| formula | case | method | remark | result |
|---|---|---|---|---|
| GaN | defect pair of F at an interstitial site and a Mn substitutional on Ga, most stable geometry for each charge state | DD-r2SCAN | not checked against measurements | transition level above valence band (0/-1) 1.30 eV; pressure coefficient of the transition level's height above the valence band (0/-1) 13 meV/GPa; pressure coefficient of the transition level's depth below the conduction band (0/-1) 25 meV/GPa |
| amorphous In-Ga-Zn oxide (In:Ga:Zn = 5:1:3) | O atom (neighbours Zn at 1.97 Å (which has 5 O), In at 2.12 Å (5 O), In at 2.14 Å (5 O), Zn at 2.27 Å (5 O)), defect-free, quenched sample 6, 1 eV broadening, energy scale calibrated to ZnO's measured peak | LAK with a full core hole on r2SCAN geometries | such values missed their lab check; a learned potential made the glass | onset of the O K-edge absorption (where the cross-section reaches 0.25 Mb) 531.20 eV; centroid of the O K-edge absorption (over 528 to 548 eV) 538.38 eV; peak energy of the O K-edge absorption (1st of 3 peaks) 532.8 eV; peak energy of the O K-edge absorption (2nd of 3 peaks) 536.0 eV; peak energy of the O K-edge absorption (3rd of 3 peaks) 539.4 eV |
| amorphous oxide with a metal composition of In:Ga:Zn = 2:3:1 | In atom (bonded to 6 O; 2.48 Å from the defect) at interstitial H (charge +1; as a hydroxyl; nearest metals Ga at 2.4 Å, In at 2.5 Å, Ga at 2.5 Å, Ga at 2.8 Å and Ga at 3.0 Å) | HSE06 on r2SCAN geometries | such values missed their lab check, which had only other elements; a learned potential made the glass; includes a lasting rearrangement of the glass | quadrupole coupling C_Q of ¹¹⁵In 213 MHz |
| bare Ru(0001) | ordered monolayer of the phosphonic acid C6H6F9O3P (R-PO(OH)2 → RPO3H* + ½ H2, R = 1H,1H,2H,2H-perfluorohexyl), 2.65 molecules per nm², 1 per cell | rev-vdW-DF2 | this kind of calculation missed its lab check | monolayer thickness (from the uncoated surface's top atom to the molecules', not counting H) 8.9 Å |
| the aqueous conversion of [Cd(C2HO4)(H2O)5]⁺ (octahedral, singlet, ligand bound by 1 carboxyl O, protonated at carboxyl O) to [Cd(C2HO4)(H2O)4]⁺ (octahedral, singlet, ligand bound by 2 carboxyl O, protonated at carboxyl O) | balanced by liquid water; ligand, in any protonation state: oxalate | LC-ωPBE-D3(BJ)/SMD//B3LYP-D4 with no outer waters | not checked against measurements | standard Gibbs energy change at 25 °C -7.3 kJ/mol |
| tetragonal MoSi₂(110) ∥ α-quartz SiO₂(0001) (O-terminated) coincidence interface with Mn on an Mo site | 1 solute per 1.59 nm², 9:7 surface unit cell match, twist angle 19°, SiO₂ strain 4.4% and 4% | GGA-PBEsol | the same calculation in r2SCAN missed its lab check; an idealized interface, with no sites tried inside the SiO2; the partner has distorted; the conductor would break within itself first; the fracture surfaces are metastable; the bare oxygen-rich face may have a lower form | Rice-Wang change in the work of separation per solute atom (negative if embrittling) (solute on the MoSi2 fracture surface) -0.32 eV |
| Sc/W co-substituted Pca2₁ Hf₀.₅Zr₀.₅O₂ (Sc on 12.5% of cation sites, W on 6.25% of cation sites) | no applied stress, one SQS realization with cell contents Hf₁₃Zr₁₃Sc₄W₂O₆₄ | r2SCAN+rVV10 | - | effective coordination number of W 5.8; mean bond length of W 1.941 Å; effective coordination number of O 3.3; mean bond length of O 2.113 Å |
| 4H-SiC | defect pair of a Mg substitutional on Si and a Mg substitutional on Si, both defects at cubic (k) sites of the Si sublattice, net magnetic moment 2 μB when the charge is -2 and 1 μB when it is -3 | HSE06 | the spin is unsure; the pair isn't bound at some charges; such values missed their lab check | emission width at 0 K (electron capture at charge -2) 0.42 eV; emission width at 0 K (hole capture at charge -3) 0.27 eV |
| Si | defect pair of a substitutional S impurity and a substitutional Ge impurity, charge +1, spin 1/2, about C3v symmetry, nucleus: Si with 1 S at 2.34 Å and 3 Si at 2.34 to 2.37 Å, 4.19 Å from the atom with the most spin, mean of 3 alike | DD-PBE0 on HSE06 geometries | - | net spin on the atom (in its Voronoi cell) 0.047 electrons |
| reaction IrO(Cp)* → IrO* + (Cp)* on Ir(100) | - | rev-vdW-DF2 | this method missed its lab check; an adsorbate's ring lies on the surface, and has nearly left its metal | activation barrier from the adsorbed reactant 0.25 eV |
| gas-phase addition W((CH3)3CN)2(N(CH3)2)2 + SiH2Cl2 → W(SiH2ClNC(CH3)3)((CH3)3CN)(N(CH3)2)2Cl | - | ωB97X-D3(BJ) | - | Hirshfeld charge on the W in the first reactant 0.65 e; Si-Cl distance (reacting bond in the second reactant) 2.04 Å; Si-Cl Mayer bond order (reacting bond in the second reactant) 1.18; Hirshfeld charge on the Si in the second reactant 0.35 e |
| hydroxylated α-Al2O3(0001), with 15.3 bridging OH per nm² | reaction O-H* + (O)2AlMe* → (O)3Al* + CH4 (later ligand exchange; following O-H* + AlMe3 → O-AlMe2* + CH4 and then O-H* + O-AlMe2* → (O)2AlMe* + CH4; the grafted Al is bonded to two O and one OH of the surface), 1.37 nm² cell | transition-state theory on r2SCAN+rVV10 | this method missed its lab check on barriers | log10 of the rate constant of crossing the barrier in s⁻¹ (100 °C) 0.4; log10 of the rate constant of crossing the barrier in s⁻¹ (200 °C) 3.0; log10 of the rate constant of crossing the barrier in s⁻¹ (300 °C) 4.8; log10 of the rate constant of crossing the barrier in s⁻¹ (400 °C) 6.0 |